DFT results

- c-boron nitride, Cr interstitial migration, path: the lowest for long-range travel, charge +2: DFT-r2SCAN (remark: not checked against measurements) migration barrier at a hydrostatic volume change of -1.5% 2.344 eV, migration barrier at a hydrostatic volume change of +1.5% 2.222 eV, migration barrier at -2% biaxial strain in the (001) plane in the most favourable orientation 2.360 eV, migration barrier at +2% biaxial strain in the (001) plane in the most favourable orientation 2.120 eV, migration barrier at +1% strain under uniaxial stress along [110] in the most favourable orientation 2.227 eV
- Pt (platinum) (space group Fm-3m), Pt-vacancy-assisted migration of Pt-site Ni, path: the lowest for long-range travel: DFT-PBEsol (remark: a rival form or path lies close; a doubtful electronic state; this method missed its lab check) migration barrier at a hydrostatic volume change of -1.5% 1.304 eV, migration barrier at a hydrostatic volume change of +1.5% 1.204 eV, migration barrier at -2% biaxial strain in the (111) plane in the most favourable orientation 1.258 eV, migration barrier at +2% biaxial strain in the (111) plane in the most favourable orientation 1.129 eV, migration barrier at -1% strain under uniaxial stress along [100] in the most favourable orientation 1.220 eV, migration barrier at +1% strain under uniaxial stress along [100] in the most favourable orientation 1.167 eV
- hexagonal La2O3 (space group P-3m1), S migration by the vacancy mechanism, path: the lowest for long-range travel within one plane, on O's site, paired with a vacancy of O, charge +2: DFT-r2SCAN (remark: not checked against measurements) migration barrier at a hydrostatic volume change of -1.5% 1.713 eV, migration barrier at a hydrostatic volume change of +1.5% 1.545 eV, migration barrier at -2% biaxial strain in the (001) plane 1.577 eV, migration barrier at -1% strain under uniaxial stress along [100] in the most favourable orientation 1.585 eV, migration barrier at +1% strain under uniaxial stress along [100] in the most favourable orientation 1.571 eV
- cubic gallium(III) phosphide, Ag interstitial migration, path: the lowest for long-range travel, charge +1: DFT-r2SCAN (remark: a rival form or path lies close; not checked against measurements) migration barrier at a hydrostatic volume change of -1.5% 0.349 eV, migration barrier at a hydrostatic volume change of +1.5% 0.297 eV, migration barrier at -2% biaxial strain in the (001) plane in the most favourable orientation 0.366 eV, migration barrier at +2% biaxial strain in the (001) plane in the most favourable orientation 0.285 eV, migration barrier at -1% strain under uniaxial stress along [110] in the most favourable orientation 0.315 eV, migration barrier at +1% strain under uniaxial stress along [110] in the most favourable orientation 0.297 eV